C10H13O11Pr (P-1, #2) by r2SCAN+rVV10 → density-of-states mass m_d* for holes 12 m_0, valence-band effective DOS at room temperature 1e+21 cm⁻³, energy separation ΔE to the next valence band 0.02 eV